{"compound": "MnFeCo3PtNi2", "space_group": "P2/m", "system": "+3.6% biaxial strain in the (001) plane", "method": "PBEsol+SOC", "net moment [μB/atom]": 1.52}
{"compound": "CrMn2I6", "space_group": "C2/m", "system": "+1% biaxial strain in the (001) plane", "method": "PBEsol+SOC", "net moment [μB/atom]": 1.56}
{"compound": "MnPd", "space_group": "P4/mmm", "method": "OFR2", "remark": "not the ground state", "net moment [μB/atom]": 2.23}
{"compound": "Na3MnCl5", "space_group": "I4/mcm", "method": "r2SCAN+rVV10", "net moment [μB/atom]": 0.56}
{"compound": "FeCSi", "space_group": "C2/m", "system": "spins alternating (010) planes", "method": "DFT-r2SCAN", "net moment [μB/atom]": 0.00}
{"compound": "ordered Zr0.5Ti0.5Co", "space_group": "Fm-3m", "system": "-2.4% biaxial strain in the (111) plane", "method": "r2SCAN+SOC", "net moment [μB/atom]": 0.47}
{"compound": "RbFeGaF6", "space_group": "P312", "system": "+2.4% shear strain between [0001] and [1-100]", "method": "PBE0", "net moment [μB/atom]": 0.44}
{"compound": "manganese hexafluorozirconate", "space_group": "R-3", "method": "DFT-r2SCAN", "net moment [μB/atom]": 0.62}
{"compound": "MnNiGe", "space_group": "P63/mmc", "system": "spins up-down-up-down", "method": "LDA (VWN)", "net moment [μB/atom]": 0.00}
{"compound": "Y2TiIrSi2", "space_group": "P-4m2", "method": "OFR2", "net moment [μB/atom]": 0.20}
{"compound": "MoCo3", "space_group": "I4/mmm", "system": "on the lattice of CrCo3", "method": "DFT-r2SCAN", "net moment [μB/atom]": 0.48}
{"compound": "ZrMo2CrN4", "space_group": "P3m1", "method": "DFT (LDA)", "net moment [μB/atom]": 0.16}
{"compound": "TaCoCu2Al4", "space_group": "P4/mmm", "method": "DFT-PBEsol", "net moment [μB/atom]": 0.05}
{"compound": "InSnCrCl6", "space_group": "P3", "system": "+3% shear strain between [1-100] and [11-20]", "method": "rVV10", "net moment [μB/atom]": 0.33}
{"compound": "Ag2PuCl6", "space_group": "C2/m", "method": "DFT-HSE06", "net moment [μB/atom]": 0.44}
{"compound": "RbV2S2O", "space_group": "P4/mmm", "system": "on the lattice of CsV2S2O", "method": "DFT-HSE06", "net moment [μB/atom]": 0.00}
{"compound": "Fe2Co3Ge", "space_group": "P-3m1", "method": "DFT-r2SCAN", "net moment [μB/atom]": 1.81}
{"compound": "Mn3CoGa4", "space_group": "P4/mmm", "system": "+2% biaxial strain in the (110) plane, other dimensions held", "method": "DFT-PBEsol", "net moment [μB/atom]": 0.91}
{"compound": "Cs2MnI6", "space_group": "Fm-3m", "method": "DFT-PBEsol", "net moment [μB/atom]": 0.34}
{"compound": "Mn2Rh3Ge", "space_group": "P-3m1", "method": "DFT-HSE06", "net moment [μB/atom]": 1.58}
{"compound": "UCuGa", "space_group": "P63/mmc", "method": "DFT-PBEsol", "net moment [μB/atom]": 0.84}
{"compound": "U2N2Te", "space_group": "I4/mmm", "system": "+5.4% shear strain between [100] and [001]", "method": "DFT-HSE06", "net moment [μB/atom]": 0.80}
{"compound": "Ti2CoCu", "space_group": "P4/mmm", "system": "on the lattice of Ti2CoAu", "method": "v2-sregTM", "net moment [μB/atom]": 0.21}
{"compound": "ScFeC2", "space_group": "Amm2", "system": "-0.8% biaxial strain in the (001) plane", "method": "DFT-PBEsol", "net moment [μB/atom]": 0.20}
{"compound": "Mn5CoIn6", "space_group": "Immm", "method": "BEEF-vdW", "net moment [μB/atom]": 1.24}
{"compound": "LaErCu2Si2", "space_group": "P-3m1", "method": "DFT-r2SCAN", "net moment [μB/atom]": 0.49}
{"compound": "Ba2CuSi2O7", "space_group": "P-421m", "method": "DFT-PBEsol", "net moment [μB/atom]": 0.08}
{"compound": "TaFe2B4", "space_group": "Immm", "method": "DFT-r2SCAN", "net moment [μB/atom]": 0.35}
{"compound": "FeSnAl", "space_group": "I4mm", "method": "DFT-r2SCAN", "net moment [μB/atom]": 0.34}
{"compound": "C2CuN2Se2", "space_group": "C2/m", "method": "HSE03", "net moment [μB/atom]": 0.14}
{"compound": "Cr5Ir", "space_group": "P4/mmm", "method": "AM05", "remark": "doubtful: the smearing may have much effect on the result", "net moment [μB/atom]": 0.00}
{"compound": "VZr2Pt2S10", "space_group": "P-3m1", "method": "SCAN+rVV10", "net moment [μB/atom]": 0.07}